trigonal Co₂GaAl₂ (P3m1, no. 156), (112̄0) surface, 6.0 Å slab; GGA-PBE; calculated energy gap: 0.0 eV
orthorhombic SrTaNO₂ (Pmc2₁, no. 26), (010) surface, 5.7 Å slab; r²SCAN; calculated energy gap: 3.1 eV; vs experiment: bulk SrTaNO2 (I4/mcm): band gap 2.1 eV
cubic Rb₂SiF₆ (Fm3̄m, no. 225), (110) surface, 12.2 Å slab; HSE06@PBE; calculated energy gap: 8.7 eV
NiAl2 (Immm), (001) surface, 4.0 Å film; r²SCAN; calculated energy gap: 0.0 eV